{"compound": "Si(111) surface with each topmost Si atom bonded to one H atom", "system": "etch step (*Si)GeH2F + HF(g) + H2O(g) → *SiH + GeH2F2(g) + H2O(g) (HF breaking the last Ge-Si back bond, with H2O as the proton's relay), 1.15 nm² surface cell", "method": "r2SCAN+rVV10", "lower limit for the imaginary reaction-coordinate frequency of the activated complex [cm^-1]": 1049}
{"compound": "α-cristobalite SiO2(101) with 4.9 Q3 silanols (single Si-OH) per nm²", "system": "reaction O-H* + Si(nPr)(OMe)3 → O-Si(nPr)(OMe)2* + MeOH (first ligand exchange), 1.63 nm² surface cell", "method": "r2SCAN+rVV10", "lower bound on the size of the imaginary frequency along the reaction coordinate at the TS [cm^-1]": 835}
{"compound": "β-Si3N4(0001) with surface group densities of 6.0 nm⁻² for NH2 and 6.0 nm⁻² for NH", "system": "etch step (*N)2(*NH)Si(OH) + HF(g) → (*N)2(*NH)SiF + H2O(g) (HF replacing OH), 1.50 nm² surface cell", "method": "r2SCAN+rVV10", "remark": "so low a frequency is only rough", "lower limit for the imaginary reaction-coordinate frequency of the activated complex [cm^-1]": 188}